Calculated properties

formula	space group	system	functional	remark	magnetic moment [μB/atom]
RbMoPO5Cl	#129	(100) facet, 12.9 Å thick layer	r2SCAN	-	0.1
MnNi2	#141	(101) facet, 10.4 Å thick layer	PBEsol	-	1.5
VAl5	#182	-	r2SCAN	-	0.1
CaCoSb2	P4/nmm	-	HSE06	-	0.5
RuCu3Ni5	#44	-	PBEsol	-	0.4
CrFe2Rh3	Cmmm	(010) surface, 5.6 Å film	PBEsol	doubtful	1.0
Co4NiCu2	#166	(11-20) facet, 3.7 Å thick layer	r2SCAN	-	1.2
VTe5	#63	free-standing 2D crystal, thickness 1 layer	PBEsol	-	0.2
Co2Ag	#164	(10-10) facet, 4.5 Å thick layer	PBEsol	-	1.1
Ti2Pd2Sn	#166	-	HSE06	-	0.4
CoPt2Ni3	#156	(11-20) facet, 3.9 Å thick layer	r2SCAN	-	1.0
YCoSb2	#129	(100) facet, 8.5 Å thick layer	v2-sregTM	-	0.2